Simulation summary

germanium [Fd-3m, cubic], substitutional Al on the Ge site at the (111) intrinsic stacking fault, charge state -1, relative to its bulk site by PBEsol on rescaled r2SCAN geometries (VASP) (remark: not checked against measurements) => E_seg (hexagonal stacking, 0.4 Å from the fault midplane) 0.004 eV, E_seg (hexagonal stacking, 2.9 Å from the fault midplane) -0.002 eV
silicon carbide [P6_3mc, hexagonal], substitutional Al on the C site at the (6,2) double Shockley stacking fault on the (0001) plane, 4H polytype, Zhdanov notation read towards the Si face, charge state -1, referenced to its bulk cubic site on the lower-energy side of the polar fault by PBEsol on rescaled r2SCAN geometries (VASP) (remark: not checked against measurements; uncertain by about 0.01 eV from the potential step across the fault) => segregation energy in a cubic-stacked layer 0.9 Å from the fault centre towards the cation face 0.063 eV, segregation energy E_seg (negative if favorable) in locally cubic stacking, 1.6 Å from the fault center on the anion-face side 0.129 eV, segregation energy in a cubic-stacked layer 3.5 Å from the fault centre towards the cation face 0.025 eV
silicon [Fd-3m, cubic], boron on a silicon site at a coherent twin boundary (CTB) on (111), charge state -1, relative to its bulk site by HSE06 on r2SCAN geometries (VASP) (remark: not checked against measurements) => E_seg (hexagonal stacking, 1.2 Å from the fault midplane) 0.044 eV, E_seg (cubic stacking, 2.0 Å from the fault midplane) 0.010 eV, E_seg (cubic stacking, 5.1 Å from the fault midplane) -0.003 eV
gallium arsenide [F-43m, cubic], magnesium on a gallium site at a coherent twin boundary (CTB) on (111), rotation-type twin, net charge -1, vs. the equivalent bulk site on whichever side of the polar fault is lower in energy by r2SCAN (VASP) (remark: not checked against measurements; uncertain by about 0.005 eV from the potential step across the fault) => site energy at 1.2 Å from the fault center toward the anion face (hexagonal stacking) -0.024 eV, segregation energy in a cubic-stacked layer 2.0 Å from the fault centre towards the cation face -0.014 eV, segregation energy E_seg (negative if favorable) in locally cubic stacking, 4.5 Å from the fault center on the anion-face side -0.002 eV, segregation energy in a cubic-stacked layer 5.3 Å from the fault centre towards the cation face 0.002 eV